Simulation summary

- La2Pd4AgSb3 in P-4m2: DFT-r2SCAN density of states N(E) averaged over approximately EF ± 0.4 eV 0.396 states/eV per atom
- HfCoGe(001) surface in Pnma, 14.2 Å film: DFT-HSE06 calculated bandgap 0.00 eV
- ZrTaSn2S8 in P2/m, In_Sn defect (site 2 of 2), 1 in 4: MGGAC (remark: doubtful: the average over energy may be far from the value at the Fermi level itself, and can even change the other way) density of states N(E) averaged over approximately EF ± 0.4 eV 0.307 states/eV per atom
- ZrNbW4 in F-43m, Hf_W defect, 1 in 16: DFT-r2SCAN a-axis lattice constant 7.580 Å, average nearest-neighbor distance at the 6-coordinate dopant site 2.736 Å, relative change in mean atomic volume 1.059 %
- FePd2Ni5 in C2/m: DFT-HSE06 largest local spin magnetic moment μ_spin 3.388 μB
- Ta7Mo in R-3m: DFT-PBEsol density of states N(E) averaged over approximately EF ± 0.2 eV 1.110 states/eV per atom, VRH shear modulus G 71.46 GPa, E_VRH 193.1 GPa, elastic stiffness constant C11 309.5 GPa, elastic stiffness constant C12 175.8 GPa, elastic stiffness constant C13 164.1 GPa
- Cs2Li2HfSe4 in C222, Rb_Cs defect, 1 in 8: MACE-MPA-0 (machine-learned potential) energy of substitution 0.18 eV
- Zn3Hg5Se4Te4 in P1: DFT-r2SCAN average distance between Zn and its 4 nearest neighbours 2.578 Å
- Pb2ZnO2Cl2 in C2/m: r2SCAN+rVV10 electron effective mass 0.45 m₀
- RbK2Tl3I6 in C2/m: PET-OMAD-S (machine-learned potential) bulk modulus K 14 GPa
- In3Ga3Al4P6Sb4 in Cm: PET-OMat-S (machine-learned potential) polycrystalline longitudinal sound velocity 4.756 km/s, polycrystalline shear wave velocity 2.659 km/s, θD from elastic constants 297.5 K
- In8P6AsSb in Amm2, v_In⁰ defect (next to 4 P), 32-atom cell: DFT-HSE06 calculated largest energy gap near the Fermi level 0.928 eV, calculated occupied-unoccupied gap 0.000 eV
- ZrNi4P2(001) surface in P42/mnm, 5.3 Å film: DFT-r2SCAN WF 4.44 eV
- CaPd2GeSi in I4mm: DFT-r2SCAN calculated bandgap 0.00 eV
- RhNi5Cu6 in P2/m: DFT-PBEsol density of states N(E) averaged over approximately EF ± 0.4 eV 1.478 states/eV per atom, electron spin polarization in an energy window around EF -13.40 %, VRH shear modulus G 69.03 GPa, E_VRH 185.9 GPa, largest local spin magnetic moment μ_spin 0.252 μB, ν (Hill average) 0.347
- TiRu3Al2 in P4/mmm: SevenNet-l3i5 (machine-learned potential) minimum optical phonon frequency ω_min at the Γ point (imaginary modes negative) 91.16 1/cm